First-principles data

Task: estimate the r²SCAN+rVV10 result for the reaction Si-O + H2 → Si-H + H-O of one molecule with one Si-O bond in densified SiO2 glass (in the product for a single 1.65 Å bond picked because its product lies low, with 4 O on the attacked Si and 2 Si on the leaving O at 124° to the bond) (remark: the glass is a bond-switching model).
Answer: leaving-group distance d(Si–O_lg) at the attacked Si 3.46 Å, Si–H attack distance (target atom to the attacking atom of the molecule) 1.45 Å, distance between the attacking H of the molecule and the transferred H 2.09 Å and interatomic distance between the departing O and the migrating H 0.97 Å

Q: What does r²SCAN+rVV10 give for the reaction Si-O + NH3 → Si-NH2 + H-O of one molecule with one Si-O bond in amorphous Y2Si2O7 (at one 1.67 Å bond picked as typical, with the attacked Si bonded to 4 O, and the leaving O to 2 Si at an angle of 123° to the bond, in the product) (remark: a learned potential made the glass; other bonds change too)?
A: The leaving-group distance d(Si–O_lg) at the attacked Si is 3.26 Å, the distance between the attacked Si and the N of the molecule is 1.79 Å, the r(N_mol···H_transferred) is 3.33 Å and the interatomic distance between the departing O and the migrating H is 0.98 Å.

Q: What does r²SCAN+rVV10 give for the reaction Si-O + HCl → Si-Cl + H-O of one molecule with one Si-O bond in a-MgSiO3 (single Si–O bond (1.55 Å) selected for a low-lying transition state, with the Si under attack coordinated by 4 O and the leaving O coordinated by 1 Si + 1 Mg, angle to the bond 151°, product state) (remark: a learned potential made the glass; other bonds change too; the molecule falls apart with no barrier; the attacked bond doesn't fully break)?
A: The leaving-group distance d(Si–O_lg) at the attacked Si is 1.68 Å, the distance between the attacked Si and the Cl of the molecule is 2.26 Å, the r(Cl_mol···H_transferred) is 3.57 Å and the interatomic distance between the departing O and the migrating H is 0.98 Å.